First-principles data

Compound, System, Method, Remark, Total energy difference with respect to the monoclinic polymorph [meV per formula unit]
tetragonal P42/nmc ZrO₂ with Sn substituting 37.5% of the cations, "zero external stress, random alloy modelled by one Zr₂₀Sn₁₂O₆₄ SQS", r2SCAN, the same calculation in r2SCAN+rVV10 missed its lab check; the monoclinic phase is strongly distorted, 55.0
tetragonal P42/nmc phase of ZrO₂ with 12.5% of its cations replaced by Si atoms clustered on adjacent sites, "supercell of Zr₂₈Si₄O₆₄, σij = 0 for all components", r2SCAN, "the same calculation in r2SCAN+rVV10 missed its lab check; the monoclinic phase is strongly distorted; the tetragonal cell is distorted, and is tetragonal only on average", -22.3
antipolar orthorhombic Pbca HfO₂ with a germanium cation fraction of 18.8%, "zero external stress, random alloy modelled by one Hf₂₆Ge₆O₆₄ SQS", HSE06 on r²SCAN+rVV10 geometries, not checked against measurements; the monoclinic phase is strongly distorted, 142.6
"antipolar orthorhombic (Pbca) HfO2 with Si on 12.5% of the cation sites, with the dopants clustered on neighbouring sites", "supercell of Hf₂₈Si₄O₆₄, σij = 0 for all components", r²SCAN+rVV10, not checked against measurements; the monoclinic phase is strongly distorted, 91.2
"ZrO₂, tetragonal, S.G. P42/nmc, cation sites 12.5% Ga and 12.5% Nb", "zero external stress, random alloy modelled by one Zr₂₄Ga₄Nb₄O₆₄ SQS", HSE06 on r²SCAN+rVV10 geometries, "the same calculation in r2SCAN+rVV10 missed its lab check; the tetragonal cell is distorted, and is tetragonal only on average", 37.0
Pbcn-phase HfO₂ with Ge substituting 25% of the cations, "zero external stress, random alloy modelled by one Hf₂₄Ge₈O₆₄ SQS", r2SCAN, not checked against measurements; the monoclinic phase is strongly distorted, -0.5
tetragonal P42/nmc ZrO₂ with Ge substituting 25% of the cations, "zero external stress, random alloy modelled by one Zr₂₄Ge₈O₆₄ SQS", HSE06 on r²SCAN+rVV10 geometries, "the same calculation in r2SCAN+rVV10 missed its lab check; the monoclinic phase is strongly distorted; the tetragonal cell is distorted, and is tetragonal only on average", 0.3
"antipolar orthorhombic (Pbca) ZrO2 with Ge on 12.5% of the cation sites, with the dopants filling adjacent cation planes in turn, normal to the polar phase's b axis", "stress-free, Zr28Ge4O64 cell", r²SCAN+rVV10, not checked against measurements; the monoclinic phase is strongly distorted, 75.9
"P42/nmc ZrO₂ containing 12.5 cation% Gd, 6.25 cation% Ce and compensating vacancies on 3.12% of O sites", "zero external stress, random alloy modelled by one Zr₂₆Gd₄Ce₂O₆₂ SQS", HSE06 on r²SCAN+rVV10 geometries, the same calculation in r2SCAN+rVV10 missed its lab check, -9.5
antipolar orthorhombic (Pbca) HfO2 with Sn on 37.5% of the cation sites, "stress-free, one quasi-random Hf20Sn12O64 cell", r²SCAN+rVV10, not checked against measurements; the monoclinic phase is strongly distorted, 43.5